Computed values

Sr2BiTaO6 (space group Cmc21); r²SCAN; effective mass of electrons 0.86 m_0
C₄CrSc₃ (space group Immm); GGA-PBEsol; density ρ 4.38 g/cm^3; N(EF) 0.24 per eV per atom
CaMg4Hg (space group Cmcm); r²SCAN, for the best-conducting or the mean polarisation; energy of the lowest-lying plasmon mode for the most conducting or the mean polarization 10.08 eV
LiPbZr₂ (space group F4̄3m); r²SCAN; ΔHf 0.09 eV atom⁻¹
Cs2K4HgS3 (space group R3m); PBE with spin-orbit coupling; spin-splitting energy at the top of the valence band at the PBE level 24 meV; PBE spin splitting at the conduction band minimum 327 meV; valley splitting at the valence band maximum calculated with PBE 24 meV
ScZr2ON2 (space group I4/mmm); GGA-PBE; volume 11.9 Å³/atom
KMnP (space group P4/nmm); r²SCAN+rVV10; ΔHf -0.70 eV atom⁻¹
PdTeIBr (space group P-1); r²SCAN+rVV10 (remark: without LO-TO splitting); highest phonon wavenumber at q = 0 (without LO–TO splitting) 210 cm⁻¹
CsK2Au3Sb2 (space group R-3m); r²SCAN+rVV10; static dielectric constant κ 13.2
La4Pd12Sb (space group Im-3m), no spin; r²SCAN; volume 19.4 Å³/atom
Hg6(PF6)Te4F3 (space group I4/m), gap: HSE06, wavelength: 589, thickness: 500; an independent-particle absorption spectrum with spin-orbit coupling (r²SCAN, with HSE06's shift); calculated SOC-included offset of the absorption edge above Eg 0.21 eV; SOC-included refractive index at a wavelength of 589 nm 2.41; Δn (589 nm, with SOC) 0.026
C₂KPdRb (space group P3m1); r²SCAN; net magnetization 0.00 Bohr magnetons per atom
InCrBr3 (space group C2/c); r²SCAN+rVV10, averaged at 300 K; average hole effective mass 5.24 m_0
CuInMg (space group F4̄3m); r²SCAN; minimum ħω_p over polarizations 8.10 eV; planar-surface αs 20 %; localized surface plasmon resonance quality factor −ε1/ε2 at 250 nm 1.63; reflectivity R(λ = 250 nm) 67 %; luminous transmittance in daylight (10 nm film) 60 %
GeP₂Pd₃Sr₃ (space group P6̄m2); r²SCAN+rVV10; width of the photon-energy range with indefinite permittivity 0.52 eV; CIELAB chroma 6; L* 76; a* (+ red, − green) 0.00; b* 6; minimum ħω_p over polarizations 0.58 eV
PdGaAl (space group Pnma); GGA-PBEsol; density ρ 6.62 g/cm^3; N(EF) 0.39 per eV per atom